Ti2WRe5 (space group R-3m), (01-12) surface
functional: r2SCAN meta-GGA
surface energy: 3.52 J/m²

hexagonal BaTe$_2$ (space group #194), (0001) face
functional: r²SCAN+rVV10
surface energy: 0.11 J/m²

tetragonal RhSrSi$_3$ (space group #107), (101) face
functional: r2SCAN meta-GGA
surface energy: 1.15 J/m²

hexagonal Cu$_3$K$_2$Se$_3$ (space group #193), (0001) face
functional: r²SCAN+rVV10
surface energy: 0.39 J/m²